Computed values

We ran PET-OMat-S (machine-learned potential) on Nb2NiPt [P2/m] (SL with (m, n) = (2, 2)) and found that its energy of formation is -0.4 eV per atom.
When Sc4Cu2ZnAl [R-3m] is calculated with r2SCAN+SOC (remark: doubtful: it includes the strain energy of another functional's geometry), the energy of formation is -0.4 eV per atom.
When HfFeIrGa [F-43m] is calculated with LAK (remark: doubtful: it includes the strain energy of another functional's geometry), the energy of formation is -0.5 eV per atom.
When CrRh3Zn2 [P4/mmm] is calculated with SCAN+rVV10 (remark: doubtful: it includes the strain energy of another functional's geometry), the energy of formation is -0.3 eV per atom.
We ran LAK on SnPbBi2O4Cl2 [Amm2] and found that its energy of formation is -1.5 eV per atom.
We ran HSE06 on HfTiFe3As2 [R3m] (SL with (m, n) = (1, 1)) and found that its energy of formation is -0.1 eV per atom.
When Ti2Co2SiGe [P21/m] (SL with (m, n) = (2, 2)) is calculated with HSE06, the energy of formation is -0.6 eV per atom.
When Ni2ZrTi [C2/m] (2 + 2 superlattice) is calculated with PET-OMat-S (machine-learned potential), the energy of formation is -0.4 eV per atom.
We ran LDA on HgRu2P [Cmcm] (remark: doubtful: it includes the strain energy of another functional's geometry) and found that its energy of formation is -0.3 eV per atom.
We ran revTPSS on La2FeRuAl6 [P4/mmm] (SL with (m, n) = (2, 2)) (remark: doubtful: it includes the strain energy of another functional's geometry) and found that its energy of formation is -0.4 eV per atom.
When PtSiGe [P4/mmm] (SL with (m, n) = (2, 2)) is calculated with PBEsol, the energy of formation is -0.4 eV per atom.
When ZrCr2Se [Cmcm] is calculated with HSE06 (remark: not the ground state; doubtful), the energy of formation is 0.3 eV per atom.
When RuRhCo [Pmm2] is calculated with PBEsol, the energy of formation is 0.1 eV per atom.
We ran LDA on AlB2-type chromium diboride [P6/mmm] and found that its energy of formation is -0.4 eV per atom. In the lab, it shows a formation enthalpy of -130 kJ/mol (298 K).
We ran LDA on dizirconium silicide [I4/mcm] (remark: doubtful: it includes the strain energy of another functional's geometry) and found that its energy of formation is -0.8 eV per atom. In experiments on it, the formation enthalpy is -50 kcal/mol (CuAl2 type, 298 K).
When MgHfZrIn [Pmmm] (2 + 2 superlattice) is calculated with PBEsol, the energy of formation is -0.2 eV per atom.
When Mg4NiPdAl2 [P-6m2] (1 + 1 superlattice) is calculated with r2SCAN-L (remark: doubtful: it includes the strain energy of another functional's geometry), the energy of formation is -0.4 eV per atom.
When AgHgAlGaO4 [P3m1] (SL with (m, n) = (1, 1)) is calculated with WC (remark: doubtful: it includes the strain energy of another functional's geometry), the energy of formation is -1.7 eV per atom.
We ran HSE06 on BaSrAu2Si2 [P-6m2] (SL with (m, n) = (1, 1)) (remark: doubtful: it includes the strain energy of another functional's geometry) and found that its energy of formation is -0.6 eV per atom.
We ran PBEsol on InS [Pnnm] and found that its energy of formation is -0.5 eV per atom. Measurements on it find a formation enthalpy of -33 kcal/mol (298 K).
We ran WC on RbKO2 [Aem2] (SL with (m, n) = (1, 1)) and found that its energy of formation is -1.3 eV per atom.
We ran r2SCAN-L on zirconium monotelluride [P-6m2] and found that its energy of formation is -1.0 eV per atom.
We ran PBEsol on ZrTiMo2Mg2C2 [P3m1] (SL with (m, n) = (2, 2)) and found that its energy of formation is -0.3 eV per atom.
We ran r²SCAN on SrAg2Pd [Cmcm] and found that its energy of formation is -0.3 eV per atom.